| formula | symmetry | case | functional | remark | result |
|---|---|---|---|---|---|
| monoclinic SnPtS2Se2 | Pm | at 8 GPa | PBE+D3(BJ) | - | unit cell dimension a 4.796 Å; unit cell dimension b 3.683 Å; unit cell dimension c 6.345 Å; density 7.940 g/cm³; nearest-neighbor distance averaged over all atoms 2.455 Å; shortest S–neighbor distance in the first coordination shell 2.407 Å |
| Ba2FeTaO6 | P4/mmm | - | revTPSS | not the ground state | density of states N(E) averaged over approximately E_F ± 0.2 eV 0.223 states/eV per atom; spin polarization ratio near the Fermi energy -52.50 %; maximum spin magnetic moment on a single atom 3.604 μB |